{"formula": "tetragonal NbAg3", "sg": "P4/nmm", "case": "-1.5% [001] uniaxial strain, lateral dimensions fixed", "xc": "HSE06", "density of states within about 0.2 eV of the Fermi level [states/eV per atom]": 0.370}
{"formula": "tetragonal Pt5AuP", "sg": "P4/mmm", "xc": "r²SCAN", "density of states within about 0.2 eV of the Fermi level [states/eV per atom]": 0.658, "shear modulus (Hill average) [GPa]": 54.18, "Young's modulus (Hill average) [GPa]": 150.8, "elastic constant C11 [GPa]": 296.2, "elastic constant C12 [GPa]": 247.8, "elastic constant C13 [GPa]": 172.6}
{"formula": "orthorhombic Ta3Ir2PdGaAl2", "sg": "Amm2", "xc": "r²SCAN", "density of states within about 0.2 eV of the Fermi level [states/eV per atom]": 0.457}
{"formula": "trigonal ZrTaSe2Te2", "sg": "P-3m1", "xc": "r²SCAN+rVV10+SOC", "density of states within about 0.2 eV of the Fermi level [states/eV per atom]": 0.465}
{"formula": "cubic ScAgCu4", "sg": "F-43m", "xc": "HLE17", "density of states within about 0.2 eV of the Fermi level [states/eV per atom]": 0.606}
{"formula": "tetragonal ZrScCu", "sg": "P4/nmm", "case": "constrained to the ZrTiCu lattice", "xc": "PBEsol", "density of states within about 0.2 eV of the Fermi level [states/eV per atom]": 1.142}
{"formula": "Ag4In2SnSb", "sg": "Pm", "xc": "HSE06", "density of states within about 0.2 eV of the Fermi level [states/eV per atom]": 0.303}
{"formula": "monoclinic TaW3C2N2", "sg": "Cm", "case": "+1.6% [001] uniaxial strain, lateral dimensions fixed", "xc": "SCAN", "density of states within about 0.2 eV of the Fermi level [states/eV per atom]": 0.217}